Crystal, Symmetry, Case, Functional, Remark, Result
TiMo2TaSi4, Pmm2, -, DFT (LDA), doubtful, average DOS within approximately ±0.2 eV of the Fermi level 0.454 states/eV per atom
CdAu2Ga, P63/mmc, -, WC, -, average DOS within approximately ±0.2 eV of the Fermi level 0.202 states/eV per atom
ZrTa2SiC4, P3m1, -, DFT (LDA), -, average DOS within approximately ±0.2 eV of the Fermi level 0.605 states/eV per atom
LaVGeN, P4/nmm, at the lattice parameters of LaNiGeN, vdW-DF3-opt2, -, average DOS within approximately ±0.2 eV of the Fermi level 0.551 states/eV per atom
MnFeCoNi, R3m, "(0001)-plane biaxial strain: +4.5%, cell clamped out of plane", DFT-r2SCAN, -, average DOS within approximately ±0.2 eV of the Fermi level 0.711 states/eV per atom; avg. Fermi velocity vF 3.155 10⁵ m/s; spin polarization near EF -55.75 %; maximum spin magnetic moment on a single atom 3.362 Bohr magnetons
HfNbPtS6, P3m1, -, r²SCAN+rVV10, -, average DOS within approximately ±0.2 eV of the Fermi level 0.261 states/eV per atom
V2Ni, I4/mmm, -, DFT-PBEsol, -, average DOS within approximately ±0.2 eV of the Fermi level 1.776 states/eV per atom; avg. Fermi velocity vF 1.990 10⁵ m/s
Pd2Pt4Ge3, Amm2, -1% uniaxial strain along [010], r²SCAN+rVV10, -, average DOS within approximately ±0.2 eV of the Fermi level 0.221 states/eV per atom
LaSb (lanthanum antimonide), Pm-3m, at the lattice parameters of LaAs, DFT-HSE06, -, average DOS within approximately ±0.2 eV of the Fermi level 0.501 states/eV per atom; avg. Fermi velocity vF 4.966 10⁵ m/s
Mn2B (dimanganese boride), I4/mcm, -, DFT-PBEsol, -, average DOS within approximately ±0.2 eV of the Fermi level 0.819 states/eV per atom
Y2O, P-3m1, on the lattice of Sc2O, WC, -, average DOS within approximately ±0.2 eV of the Fermi level 0.912 states/eV per atom; avg. Fermi velocity vF 2.464 10⁵ m/s
HfTi2Cu, P4/mmm, -, DFT-PBEsol, -, average DOS within approximately ±0.2 eV of the Fermi level 0.967 states/eV per atom; avg. Fermi velocity vF 2.173 10⁵ m/s; polycrystalline shear modulus in the Voigt-Reuss-Hill approximation 53.35 GPa; Young's modulus E in the Hill approximation 140.1 GPa; C11 201.8 GPa; C12 67.81 GPa